First-principles data

With PBEsol, we obtain for LaAlO₃ perovskite (epitaxial (001) film at 0% misfit strain, P1̄ symmetry, a_pc ≤ b_pc, single-domain state at 0 K, strain held fixed) (remark: not checked against measurements; its symmetry isn't settled) a mean static permittivity of 26.9, a static permittivity normal to the film of 27.0, a static permittivity along a of 26.8, a static permittivity along b of 26.9 and a static permittivity along c of 27.0.
With r2SCAN, we obtain for Hf₀.₅Zr₀.₅O₂ (polar orthorhombic Pca2₁) doped with Ba on 6.25% of the cation sublattice and charge-balanced by vacancies on 3.12% of O sites ((001)-oriented film at +2% biaxial strain, single Hf₁₅Zr₁₅Ba₂O₆₂ special quasirandom structure) (remark: not checked against measurements) a mean static permittivity (at fixed strain) of 28.1, a static permittivity normal to the film (at fixed strain) of 30.6, a mean optical permittivity of 4.77, a static permittivity along the long axis a (at fixed strain) of 24.0, a static permittivity along b (at fixed strain) of 29.7 and a static permittivity along the polar axis c (at fixed strain) of 30.6.
With LDA, we obtain for perovskite (SrTiO₃)_4 containing 1 substitutional Zr at Ti positions (fully strained (001) film on SrVO₃, space group P4, axes a_pc ≤ b_pc, single domain, T = 0 K, fixed strain) (remark: the same calculation in r2SCAN+rVV10 missed its lab check; for one orientation of the dopants; the cell is polar, so this may be a frozen ferroelectric's response; omits the quantum motion that keeps real SrTiO3 non-polar) a mean static permittivity of 49.9, a static permittivity normal to the film of 40.1, a static permittivity along a of 54.7, a static permittivity along b of 54.7 and a static permittivity along c of 40.1.
With r2SCAN, we obtain for the tetragonal polymorph of Hf₀.₅Zr₀.₅O₂ (P42/nmc) (epitaxial constraint: polar phase (101), biaxial strain 0%, orientation of lowest energy for this phase, 1 SQS, Hf₁₆Zr₁₆O₆₄) (remark: the same calculation in r2SCAN+rVV10 missed its lab check) a mean static permittivity (at fixed strain) of 71.8, a static permittivity normal to the film (at fixed strain, with its fourfold axis at about 45° to the film's normal) of 59.8, a lowest principal static permittivity (at fixed strain) of 17.4, a middle principal static permittivity (at fixed strain) of 95.2 and a highest principal static permittivity (at fixed strain) of 102.9.
Calculations on t-phase (P42/nmc) ZrO₂ with La and Ce dopants on 6.25% and 3.12% of the cation sites and compensating vacancies on 1.56% of the O sublattice (zero stress, one Zr₂₉La₂CeO₆₃ special quasirandom structure (SQS)) with PBEsol (remark: the same calculation in r2SCAN+rVV10 missed its lab check) yield a mean static permittivity (at fixed strain) of 45.1, a lowest principal static permittivity (at fixed strain) of 26.1, a middle principal static permittivity (at fixed strain) of 47.8 and a highest principal static permittivity (at fixed strain) of 61.4.
Calculations on a (110) superlattice of rutile TiO2 and GeO2 (1 and 1 cation planes in turn, stress-free, space group Pmmm, the ideal rutile cell's axes a ≤ b, single domain at 0 K and fixed strain) with r2SCAN+rVV10 with PBEsol's Born charges and ε∞ (remark: this method missed its lab check; functionals disagree on whether it's polar; undoped rutile TiO2 comes out much too soft) yield a mean static permittivity of 127, a static permittivity normal to the layers of 27.4, a static permittivity along a of 38.7, a static permittivity along b of 38.7 and a static permittivity along c of 304.
With PBEsol, we obtain for RP-phase Sr₂TiO₄ ((001) film at -3% biaxial strain, space group Cmce, the ideal Ruddlesden-Popper cell's axes a ≤ b, single domain at 0 K and fixed strain) (remark: the same calculation in r2SCAN+rVV10 missed its lab check) a mean static permittivity of 38.5, a static permittivity normal to the film of 24.3, a static permittivity along a of 45.5, a static permittivity along b of 45.5 and a static permittivity along c of 24.3.
With PBEsol, we obtain for oxygen-deficient Sc-doped rutile TiO₂ (2 Ti-site Sc and 1 O vacancy in 8 f.u.) (lowest arrangement found, (110) film clamped to the lattice of RuO2, space group Imm2, the ideal rutile cell's axes a ≤ b, single domain at 0 K and fixed strain) (remark: the same calculation in r2SCAN+rVV10 missed its lab check; for one orientation of the dopants; undoped rutile TiO2 comes out much too soft) a mean static permittivity of 33.4, a static permittivity normal to the film of 18.4, a static permittivity along a of 27.1, a static permittivity along b of 27.1 and a static permittivity along c of 46.1.
With LDA, we obtain for (Pb + F)-doped rutile TiO₂ (8-f.u. cell, 1 Ti replaced with Pb, 2 O replaced with F) (lowest-energy configuration found, relaxed at zero stress, space group Imm2, ideal rutile axes a ≤ b, single domain, clamped, 0 K) (remark: the same calculation in r2SCAN+rVV10 missed its lab check; undoped rutile TiO2 comes out much too soft) a mean static permittivity of 31.9, a static permittivity along a of 31.8, a static permittivity along b of 31.8 and a static permittivity along c of 32.1.
Calculations on La–Ge co-doped polar o-phase ZrO₂ (Pca2_1) with La on 6.25% and Ge on 3.12% of cation sites, compensated by vacancies on 1.56% of O sites (zero stress, one Zr₂₉La₂GeO₆₃ special quasirandom structure (SQS)) with r2SCAN+rVV10 yield a mean static permittivity (at fixed strain) of 28.4, a static permittivity along the long axis a (at fixed strain) of 23.8, a static permittivity along b (at fixed strain) of 28.6 and a static permittivity along the polar axis c (at fixed strain) of 32.8.
With HSE06, we obtain for Hf₀.₅Zr₀.₅O₂ (polar orthorhombic Pca2₁) doped with Lu on 12.5% of the cation sublattice and charge-balanced by vacancies on 3.12% of O sites (zero stress, one Hf₁₄Zr₁₄Lu₄O₆₂ special quasirandom structure (SQS)) a mean static permittivity (at fixed strain) of 24.0, a static permittivity along the long axis a (at fixed strain) of 19.9, a static permittivity along b (at fixed strain) of 23.7 and a static permittivity along the polar axis c (at fixed strain) of 28.4.
Calculations on polar orthorhombic (Pca21) Hf0.5Zr0.5O2 with Gd on 12.5% of the cation sites and compensating vacancies on 3.12% of the O sites ((001) film at -2% biaxial strain, one quasi-random Hf14Zr14Gd4O62 cell) with r2SCAN (remark: not checked against measurements) yield a mean static permittivity (at fixed strain) of 23.2, a static permittivity normal to the film (at fixed strain) of 26.7, a mean optical permittivity of 4.75, a static permittivity along the long axis a (at fixed strain) of 20.0, a static permittivity along b (at fixed strain) of 22.8 and a static permittivity along the polar axis c (at fixed strain) of 26.7.
With r2SCAN, we obtain for vacancy-compensated Gd-doped Hf₀.₅Zr₀.₅O₂ (monoclinic, P21/c) with 12.5% Gd on cation sites and 3.12% vacancies on O sites (zero stress, one Hf₁₄Zr₁₄Gd₄O₆₂ special quasirandom structure (SQS)) a mean static permittivity (at fixed strain) of 18.9, a lowest principal static permittivity (at fixed strain) of 16.2, a middle principal static permittivity (at fixed strain) of 19.4 and a highest principal static permittivity (at fixed strain) of 21.0.
With r2SCAN, we obtain for ZrO₂ (polar orthorhombic Pca2₁) doped with Sr on 3.12% of the cation sublattice and charge-balanced by vacancies on 1.56% of O sites ((001)-oriented film at +1% biaxial strain, single Zr₃₁SrO₆₃ special quasirandom structure) (remark: not checked against measurements) a mean static permittivity (at fixed strain) of 27.4, a static permittivity normal to the film (at fixed strain) of 29.6, a mean optical permittivity of 4.96, a static permittivity along the long axis a (at fixed strain) of 22.8, a static permittivity along b (at fixed strain) of 29.7 and a static permittivity along the polar axis c (at fixed strain) of 29.6.
With r2SCAN+rVV10, we obtain for Hf₀.₅Zr₀.₅O₂ (polar orthorhombic Pca2₁) doped with Ga on 12.5% of the cation sublattice and charge-balanced by vacancies on 3.12% of O sites ((111)-oriented film at 0% biaxial strain, single Hf₁₄Zr₁₄Ga₄O₆₂ special quasirandom structure) (remark: not checked against measurements) a mean static permittivity (at fixed strain) of 23.8, a static permittivity normal to the film (at fixed strain) of 25.7, a mean optical permittivity of 4.73, a static permittivity along the long axis a (at fixed strain) of 19.8, a static permittivity along b (at fixed strain) of 24.1 and a static permittivity along the polar axis c (at fixed strain) of 27.6.
Calculations on (Ga, Mo) co-doped rutile TiO₂ with 2 Ga and 1 Mo on Ti sites in 8 formula units (lowest-energy configuration found, relaxed at zero stress, space group Imm2, ideal rutile axes a ≤ b, single domain, clamped, 0 K) with LDA (remark: the same calculation in r2SCAN+rVV10 missed its lab check; the cell is polar, so this may be a frozen ferroelectric's response; undoped rutile TiO2 comes out much too soft) yield a mean static permittivity of 79.8, a static permittivity along a of 87.0, a static permittivity along b of 87.0 and a static permittivity along c of 65.3.